First-principles data

MoSeTe in #160 by LDA => calculated smallest valence-to-conduction band gap at the same k-point 1.282 eV
Ga2AlAs3 in #44, (010) slab, 6.0 Å thick by r2SCAN => average nearest-neighbor distance ⟨dNN⟩ 2.438 Å, geometric slab thickness excluding atomic radii 4.447 Å, minimum nearest-neighbour distance 2.424 Å
HfCoNiSi2 in #12, neutral antisite Co on the Hf sublattice, 30-atom simulation cell by r2SCAN => average displacement of first-nearest-neighbor atoms away from the defect site 0.002 Å, greatest distance moved by any host atom 0.055 Å
FeCo2, thin film exposing the (001) face, film thickness ca. 8 Å, {0001} surface in the underlying hexagonal setting, Ru substitution at the outermost Fe positions by WC => net spin moment 1.45 μ_B/atom
TaWS4 in #164, N replacing S (site 4 of 4), 1 of 24 replaced by vdW-DF-C09 => average DOS within approximately ±0.4 eV of the Fermi level 0.330 states/eV per atom
PtPdSe4 in #14, (010) slab, 8.7 Å thick by PBEsol => work function Φ 4.88 eV
ordered Al0.25In0.5Ga0.25N in #111 by PET-OMat-S (machine-learned potential) => transverse sound velocity vt of the polycrystalline aggregate 3.706 km s⁻¹, Debye temperature from elastic constants 515.8 K
L10 NiFe in #123, (110) slab, 3.5 Å thick by PET-OMat-S (machine-learned potential) => surface formation energy 2.45 J/m²
BaAg2As2 in #139, (100) slab, 4.5 Å thick by PBEsol => average nearest-neighbor distance ⟨dNN⟩ 2.738 Å, geometric slab thickness excluding atomic radii 2.116 Å, minimum nearest-neighbour distance 2.568 Å
In3Al2P4Sb in Cm, (010) surface, 6.2 Å film by PBEsol => calculated smallest valence-to-conduction band gap at the same k-point 0.730 eV
γ-HMnO2 in P21/c, Zn substituting for Mn, 25% Zn by HSE06 (remark: not the ground state; doubtful) => calculated largest gap near EF 0.704 eV
tetragonal Fe2B, (101) slab, 8.0 Å thick by PBEsol => surface formation energy 3.13 J/m²
LaSi2NbO8 in #119 by LDA => lattice parameter a 6.816 Å, c-axis lattice parameter 5.942 Å, ρ_calc 5.004 g/cc, average nearest-neighbor distance ⟨dNN⟩ 1.730 Å, average distance from Si to its 4 nearest neighbors 1.633 Å
RhCuAl4 in #97, (100) slab, 12.0 Å thick by PBEsol => work function Φ 4.32 eV
CsKNaAlH6 in F-43m by PBEsol => εs 9.3
In8Te4SeS3, sheet by PBEsol (remark: doubtful: the cell and its end members may not have kept one structure) => mixing enthalpy ΔH_mix with respect to In2TeSe and In2TeS in the same 2D structure -0.379 meV per atom